When Be on Ga's site next to Ga on As's site in zinc-blende GaAs (F-43m) (charge -1, C3v symmetry, local vibrational mode: the 2nd highest of 2) is calculated with r2SCAN (remark: may lie within the host's longitudinal optical band), the wave number within the harmonic approximation is 300 cm⁻¹ and the harmonic vibrational frequency (64-site supercell, single k-point) is 294 cm⁻¹.